Computed values

We ran DFT (PBEsol) on TaZrTi₂Si₄ (Pmmm) and found that its crystallographic density D_x is 6.479 g/cm^3, its average nearest-neighbor distance is 2.594 Å, its a is 3.642 Å, its unit-cell edge length b is 4.478 Å, its unit-cell edge length c is 7.549 Å and its average Ta-site bond length (12 nearest neighbors) is 2.849 Å.